{"compound": "cesium tungsten phosphide (Cs6WP4)", "space_group": "P6_3mc", "method": "r2SCAN+rVV10", "electron effective mass [m0]": 3.70}
{"compound": "SrMgAg2Sn2", "space_group": "P-3m1", "system": "119Sn Mössbauer spectrum", "method": "r2SCAN", "isomeric shift of Sn referred to CaSnO3 or SnO2 [mm/s]": 2.00, "nuclear quadrupole splitting of Sn [mm/s]": -0.69, "V_zz(Sn) [×10²¹ V/m²]": 8.27, "(V_xx − V_yy)/V_zz at the Sn site": 0.00}
{"compound": "Mn2Pd3Ga", "space_group": "Cmmm", "method": "r2SCAN", "average Bader charge of Mn [e]": 0.81, "average Bader charge of Pd [e]": -0.70, "average Bader charge of Ga [e]": 0.50}
{"compound": "scandium gallium vanadium oxide (Sc2GaVO6)", "space_group": "R3", "method": "r2SCAN+U shifted to the HSE06 gap", "direct absorption edge (α = 1 μm⁻¹) [eV]": 3.20, "computed offset of the absorption onset above the band gap [eV]": 0.06, "direct absorption edge (α = 10 μm⁻¹) [eV]": 5.36, "absorption coefficient at 589 nm from direct transitions [per μm]": 0.00, "limiting efficiency of a 0.5-micrometre-thick solar cell based on the direct absorption spectrum [%]": 1.2}
{"compound": "Ti4SnSbN2", "space_group": "P-6m2", "method": "r2SCAN", "density of states at the Fermi energy including spin-orbit interaction [per eV per atom]": 0.63}
{"compound": "Cs3EuSb2O6", "space_group": "P-3m1", "method": "r2SCAN", "magnitude of C_Q(O) [MHz]": 5.16, "highest nuclear quadrupole resonance frequency of oxygen [MHz]": 1.55}
{"compound": "Ni21SnB20", "space_group": "Pm-3m", "method": "r2SCAN", "L* (CIELAB colour)": 74, "a* value": 5, "CIELAB b*": 4, "chroma in the CIE L*a*b* colour space": 6}
{"compound": "silver nickel chloride (Ag2NiCl4)", "space_group": "Cmmm", "method": "r2SCAN+U", "average Bader charge of Ag [e]": 0.63, "average Bader charge of Ni [e]": 1.18, "average Bader charge of Cl [e]": -0.61}
{"compound": "LaZr2Ni9 intermetallic", "space_group": "R-3m", "method": "r2SCAN", "cell volume per atom [A^3/atom]": 13.7}
{"compound": "Hf2MoSb", "space_group": "P4/mmm", "method": "r2SCAN", "Hf 5d orbital occupancy per atom": 3.1, "E_F-referenced center of mass of the occupied Hf 5d partial DOS [eV]": -2.37, "Mo 4d orbital occupancy per atom": 5.4, "E_F-referenced center of mass of the occupied Mo 4d partial DOS [eV]": -1.92, "Sb 5s orbital occupancy per atom": 1.4, "E_F-referenced center of mass of the occupied Sb 5s partial DOS [eV]": -10.66}
{"compound": "potassium nickel palladium oxide (K2NiPd2O6)", "space_group": "C2/m", "method": "r2SCAN+U", "n-type DOS effective mass [m0]": 4.4, "effective DOS N_c (T = 300 K) [per cm³]": 2.4e+20, "energy distance to the next-lowest conduction band with the same spin orientation [eV]": 0.07, "hole mass [m0]": 19, "DOS effective mass m*_DOS (holes) [m0]": 17, "effective DOS N_v (T = 300 K) [per cm³]": 1.7e+21}
{"compound": "Ca4Ni3CoSi8O24", "space_group": "P2", "method": "r2SCAN+U", "valence band edge splitting ΔE_v between spin channels [eV]": 0.38, "spin splitting between the conduction band edges [eV]": 0.32}